Calculated properties

NdHg₂ (P6/mmm)
functional: r2SCAN
stiffness coefficient c11: 137 GPa
stiffness coefficient c12: 56.4 GPa
stiffness coefficient c13: 46.6 GPa
stiffness coefficient c33: 65.6 GPa
stiffness coefficient c44: 26.0 GPa

Fe₇PtN₂ (Fm3̄m)
functional: r2SCAN
stiffness coefficient c11: 339 GPa
stiffness coefficient c12: 145 GPa
stiffness coefficient c44: 74.0 GPa

Sr3SeO6 (P21/c)
functional: r2SCAN
stiffness coefficient c44: 49.5 GPa
stiffness coefficient c55: 44.5 GPa
stiffness coefficient c66: 75.9 GPa
stiffness coefficient c15: -3.2 GPa
stiffness coefficient c25: 12.4 GPa
stiffness coefficient c35: -15.4 GPa

SrAu₂F₈ (I4̄)
functional: r2SCAN
stiffness coefficient c16: -6.9 GPa

ErB₂C₂ (P4/mbm)
functional: r2SCAN
stiffness coefficient c11: 546 GPa
stiffness coefficient c12: 229 GPa
stiffness coefficient c13: 38.0 GPa
stiffness coefficient c33: 246 GPa
stiffness coefficient c44: 94.8 GPa
stiffness coefficient c66: 183 GPa

SrCaAs2O7 (P-1)
functional: r2SCAN
stiffness coefficient c45: -1.1 GPa
stiffness coefficient c46: -1.8 GPa
stiffness coefficient c56: -2.0 GPa

ZnGaAlSe4 (I-4)
functional: r2SCAN
stiffness coefficient c11: 65.1 GPa
stiffness coefficient c12: 30.5 GPa
stiffness coefficient c13: 34.8 GPa
stiffness coefficient c33: 70.8 GPa
stiffness coefficient c44: 38.3 GPa
stiffness coefficient c66: 37.0 GPa

Nb₄Co₅Sb₅ (I4̄)
functional: r2SCAN
stiffness coefficient c16: 5.3 GPa

CuPt₂RhO₆ (Cmmm)
functional: r2SCAN
stiffness coefficient c44: 4.5 GPa
stiffness coefficient c55: 60.6 GPa
stiffness coefficient c66: 119 GPa

C₈H₁₂NNaO₁₀ (P1̄)
functional: r2SCAN+rVV10
stiffness coefficient c45: -1.7 GPa
stiffness coefficient c46: 0.0 GPa
stiffness coefficient c56: -0.6 GPa

VTe₂ (C2/m)
functional: r2SCAN+rVV10
stiffness coefficient c46: -12.7 GPa

K₃NpO₄(OH)₂·2H₂O (P2₁/c)
functional: r2SCAN
stiffness coefficient c46: 2.0 GPa

K3La(PO4)2 (P21/m)
functional: r2SCAN
stiffness coefficient c44: 11.2 GPa
stiffness coefficient c55: 29.9 GPa
stiffness coefficient c66: 23.9 GPa
stiffness coefficient c15: 2.9 GPa
stiffness coefficient c25: 3.9 GPa
stiffness coefficient c35: 2.3 GPa

MgPd₅ (C2/m)
functional: r2SCAN
stiffness coefficient c46: -22.1 GPa

C₁₂H₁₆AuNS (P1̄)
functional: r2SCAN+rVV10
stiffness coefficient c24: 0.5 GPa
stiffness coefficient c25: -2.3 GPa
stiffness coefficient c26: 2.6 GPa
stiffness coefficient c34: -0.9 GPa
stiffness coefficient c35: 9.4 GPa
stiffness coefficient c36: 0.0 GPa

BaBi7Ti6O24 (P1)
functional: r2SCAN
stiffness coefficient c11: 217 GPa
stiffness coefficient c12: 30.8 GPa
stiffness coefficient c13: 63.5 GPa
stiffness coefficient c22: 180 GPa
stiffness coefficient c23: 51.9 GPa
stiffness coefficient c33: 110 GPa